compound	case	method	remark	BE(In 3d5/2) relative to E_vac of the surface prior to adsorption (single-line experimental calibration) [eV]
bare, unpassivated (110) InP	surface In atom (bonded to 3 P, and to C of the adsorbate; level with the adsorbate-free surface's top heavy atom) beside the adsorbed product of the step AlMe3 → AlMe2* + Me*, adsorption density 0.68 nm⁻²	PBEsol ΔSCF on r2SCAN+rVV10 geometries	its lab check passed, but had no case like this; its calibration, in a metal, may not carry over; the product may have lower forms	448.85